r2SCAN gives tetragonal LaPtSi3 [I4mm, tetragonal] a magnetization M of 0.00 μB per atom.
r2SCAN predicts that HfTiZnN [Cmcm] has a magnetization M of 0.00 μB per atom.
PBE predicts that CrB-type ThRu has a magnetization M of 0.00 μB per atom.
PBE gives hexagonal Y2In [P6_3/mmc, hexagonal] a magnetization M of 0.15 μB per atom.
r2SCAN+rVV10 gives tetragonal BaYbSbH [P4/nmm, tetragonal] a magnetization M of 0.00 μB per atom.
r2SCAN gives Ba2Br4·H2O [Pmm2] a magnetization M of 0.00 μB per atom.
vdW-DF3-opt2 predicts that La2TeBr2 [R-3m] has a magnetization M of 0.00 μB per atom.
r2SCAN gives tetragonal YNi2Si2 [I4/mmm, tetragonal] a magnetization M of 0.00 μB per atom.
r2SCAN gives In6WO12 [R-3] a magnetization M of 0.00 μB per atom.
r2SCAN gives BaLaAl4 [P6/mmm] a magnetization M of 0.00 μB per atom.
r2SCAN+rVV10 predicts that rhombohedral sodium yttrium chloride (Na3YCl6) [R-3, rhombohedral] has a magnetization M of 0.00 μB per atom.
r2SCAN predicts that cubic ThMg [Pm-3m, cubic] has a magnetization M of 0.00 μB per atom.
r2SCAN gives Ac3Ir7B2 [R-3m] a magnetization M of 0.00 μB per atom.
PBEsol gives tetragonal barium yttrium tantalate a magnetization M of 0.00 μB per atom.
PBE gives monoclinic LiBaCoGe [P2_1/m, monoclinic] a magnetization M of 0.00 μB per atom.
r2SCAN predicts that tetragonal SrSiP2 [I-42d, tetragonal] has a magnetization M of 0.00 μB per atom.